SiH(NMe2)3 adsorbed on α-cristobalite SiO2(101) with 4.9 F per nm², 0.61 intact molecules per nm² | ωB97M-V//r2SCAN+rVV10 (remark: not checked against measurements) | adsorption energy E_ads (negative = exothermic) -0.66 eV
CuI adsorbed on θ-CuAl2(101) (Al/Cu-terminated) | RPBE//rev-vdW-DF2 (remark: the same calculation in rev-vdW-DF2 missed its lab check) | E_ads (negative if bound) -2.54 eV | ΔE_f (vs. Cu(s), HI(g), H2(g)) -1.36 eV
SiH3N(CH3)2 on the PF3-modified CoSi2(111) slab (silicon termination, initial PF3 surface density 1.8 per nm²), supercell area of 1.12 nm² | rev-vdW-DF2 (remark: this method missed its lab check on clean surfaces) | E_ads (negative if bound) -0.87 eV | adsorption energy relative to that on the clean surface (positive = destabilized) 0.13 eV
RuCp2 adsorbed on Al-terminated RuAl(100) precovered with 16.1 H per nm², 1.61 nm² cell | rev-vdW-DF2 (remark: this method missed its lab check on clean surfaces) | E_ads (negative if bound) -1.69 eV
SiH3(NMe2) adsorbed on Co(0001), with a full layer of H in fcc hollows, 1.19 intact molecules per nm² | rev-vdW-DF2 (remark: not checked against measurements) | adsorption energy E_ads (negative = exothermic) -0.50 eV
Mo((CH3)3CN)2(N(CH3)2)2 adsorbed on Mo(321) precovered with 3.0 N(CH3)2 per nm², supercell area of 1.67 nm² | RPBE//rev-vdW-DF2 (remark: the same calculation in rev-vdW-DF2 missed its lab check on clean surfaces; the program warned about an electronic state; an adsorbed state may be short-lived) | E_ads (negative if bound) 0.40 eV
SiH2Cl2 adsorbed on fluorinated monoclinic ZrO2(001), with 7.5 bridging F per nm², coverage 0.93 per nm², intact | r2SCAN+rVV10 (remark: not checked against measurements; at best metastable, as a reacted form is lower in r2SCAN+rVV10) | adsorption energy E_ads (negative = exothermic) -0.67 eV
hexafluoroacetylacetone (enol) adsorbed on bare bixbyite In2O3(111), coverage 0.56 per nm², intact | ωB97M-V//r2SCAN+rVV10 (remark: not checked against measurements) | adsorption energy E_ads (negative = exothermic) -2.65 eV
iPrOH adsorbed on GaN(0001), with NH2 on three in four of the top Ga atoms and NH3 on the rest, 0.95 intact molecules per nm² | RPBE-D3//r2SCAN+rVV10 (remark: not checked against measurements; the slab has an unscreened polarization field) | adsorption energy E_ads (negative = exothermic) -0.44 eV
NH2 on the fully Si–OH terminated Si(111) surface, 0.87 intact molecules per nm² | RPBE-D3//r2SCAN+rVV10 (remark: not checked against measurements; an idealized termination) | adsorption energy E_ads (negative = exothermic) -1.66 eV
Ti(OiPr)4 adsorbed on Si0.5Ge0.5(100), with OH on each dimer's Si and H on its Ge, on alternate sides of the row, 0.41 intact molecules per nm² | ωB97M-V//r2SCAN+rVV10 (remark: not checked against measurements; one random arrangement of the alloy) | adsorption energy E_ads (negative = exothermic) -1.33 eV
SiH2I2 adsorbed on Si-terminated IrSi(011) (axes b < a < c) precovered with 4.4 PF3 per nm², supercell area of 1.57 nm² | optB88-vdW//rev-vdW-DF2 (remark: the same calculation in rev-vdW-DF2 missed its lab check on clean surfaces) | E_ads (negative if bound) -0.53 eV